Simulation summary

TiO2 (P42/nmc)
functional: SevenNet-l3i5 (machine-learned potential)
E<sub>form</sub>: -2.92 eV/atom
experiment: TiO2 (rutile, P42/mnm): formation enthalpy -945 kJ/mol (298 K)

ScCu2InO4 (P-3m1)
functional: DFT (PBE)
E<sub>form</sub>: -1.76 eV/atom

SbP, sheet
functional: DFT-LDA
E<sub>form</sub>: 0.23 eV/atom

CrMoN<sub>2</sub> (P-3m1), P-3m1 ordering, 62% unlike pairs
functional: WC
remark: doubtful: it includes the strain energy of another functional's geometry
E<sub>form</sub>: -0.59 eV/atom